Computed values

HSE06@PBE run on ordered Mg0.5Cd0.5S [R3m, No. 160], under biaxial strain of -1% in the (0001) plane finished: computed band gap = 2.90 eV
PBE run on Sn2CaBaO6 [Fm-3m, No. 225], in the BaCaTi2O6 lattice finished: computed band gap = 2.97 eV
r2SCAN run on Al2ScP3 [P-6m2, No. 187] finished: computed band gap = 0.00 eV
PBEsol run on AlWZrC [P-3m1, No. 164], P3m1-type order, 17% pairs of dissimilar atoms finished: computed band gap = 0.00 eV